Computed values

* CoPtCu3 (Cm): PBEsol mean atomic volume 12.2 Å3/atom
* SrAu6Ge(11-20) surface (R-3m), d_slab = 10.3 Å: r2SCAN electron work function 4.70 eV
* Hf2TiCrN4 (I-4m2), W substituting for Cr, 1 in 4: N12 (remark: doubtful: it includes the strain energy of another functional's geometry) substitution energy 0.72 eV
* Ti2RhGa3 (P63/mmc), lead substitutional on gallium (PbGa) (11-fold site), site fraction 1/18: PBEsol density of states N(E) averaged over approximately EF ± 0.4 eV 0.595 states/eV per atom
* La2Ru5Si4 (Fmmm), neutral H interstitial, 33-atom cell: r2SCAN (remark: doubtful: the average over energy may be far from the value at the Fermi level itself, and can even change the other way) density of states N(E) averaged over approximately EF ± 0.4 eV 0.277 states/eV per atom
* Al4SnSiSe2 (I-4): PET-OMAD-S+D3(BJ) (machine-learned potential) bulk modulus B0 59 GPa
* TiRhAs (F-43m): SevenNet-0 (machine-learned potential) (remark: without LO-TO splitting) highest-frequency Γ mode without LO–TO splitting 198 cm^-1
* NbCo3(0001) surface (R-3m), d_slab = 8.2 Å: r2SCAN theoretical bandgap 0.00 eV
* TaCo2P2 (P-3m1), tellurium substitutional on phosphorus (TeP), site fraction 1/12: HSE06 substitution energy 3.30 eV
* LaSnSe (P4/nmm): r2SCAN+SOC ΔEf -1.54 eV/atom
* Ta2W9Mo (P-3m1): EAM (force field) mean atomic volume 16.1 Å3/atom
* Li2BaAs2(100) surface (I4/mmm), d_slab = 13.5 Å: PBEsol+D3 theoretical bandgap 0.24 eV
* Mg2CdZn2Se5 (I-4m2): PBEsol me* 0.12 m_e
* Ag2AlGaSSe3 (P1): r2SCAN mean atomic volume 23.7 Å3/atom
* Zr4Au3In (P4/mmm): r2SCAN+SOC density of states N(E) averaged over approximately EF ± 0.4 eV 0.920 states/eV per atom
* delafossite CuInO2, arsenic substitutional on oxygen (AsO), site fraction 1/14: PBEsol substitution energy 5.09 eV